{"formula": "trigonal Ge3Si2C", "sg": "P3m1", "case": "biaxial ε_∥ = +1%, (10-10) plane", "xc": "r²SCAN", "volume per atom [Å3/atom]": 18.4}
{"formula": "Be2Zn3SSe4", "sg": "R3m", "xc": "PBEsol", "volume per atom [Å3/atom]": 19.5}
{"formula": "tetragonal PbCa3S4", "sg": "P4/mmm", "xc": "HSE06", "volume per atom [Å3/atom]": 24.1}
{"formula": "rhombohedral Nb2B", "sg": "R-3m", "xc": "vdW-DF3-opt2", "volume per atom [Å3/atom]": 14.1}
{"formula": "monoclinic ordered Cs0.5Rb0.5LiZnS2", "sg": "C2", "xc": "optB88-vdW", "volume per atom [Å3/atom]": 23.1}
{"formula": "MoPt2Cu", "sg": "P4/mmm", "xc": "SevenNet-l3i5 (machine-learned potential)", "volume per atom [Å3/atom]": 14.9}
{"formula": "rhombohedral Pb4MgS5", "sg": "R3m", "xc": "LDA", "volume per atom [Å3/atom]": 30.4}
{"formula": "monoclinic Y2MgF8", "sg": "C2/m", "case": "+1.5% [010] uniaxial strain", "xc": "PBEsol", "volume per atom [Å3/atom]": 13.0}
{"formula": "tetragonal AgY2Mg", "sg": "P4mm", "xc": "PBEsol", "volume per atom [Å3/atom]": 24.6}
{"formula": "tetragonal Zn3BeO4", "sg": "I-42m", "case": "P = 7.5 GPa", "xc": "SevenNet-0 (machine-learned potential)", "volume per atom [Å3/atom]": 10.3}
{"formula": "rhombohedral AlZnPSe", "sg": "R3m", "case": "biaxial ε_∥ = +0.8%, (0001) plane", "xc": "r²SCAN", "volume per atom [Å3/atom]": 21.7}
{"formula": "rhombohedral SrAu4As2", "sg": "R-3m", "xc": "LDA", "volume per atom [Å3/atom]": 19.5}
{"formula": "tetragonal NbSrNO2", "sg": "I4cm", "xc": "SevenNet-0 (machine-learned potential)", "volume per atom [Å3/atom]": 13.7}
{"formula": "Pb3S2Se", "sg": "P-3m1", "xc": "r²SCAN", "volume per atom [Å3/atom]": 27.6}
{"formula": "monoclinic SnCdAu2SeTe3", "sg": "Cm", "xc": "HSE06", "volume per atom [Å3/atom]": 31.8}
{"formula": "tetragonal GaRb2F5", "sg": "P4/mmm", "xc": "PET-MAD-S 1.6 (machine-learned potential)", "volume per atom [Å3/atom]": 18.6}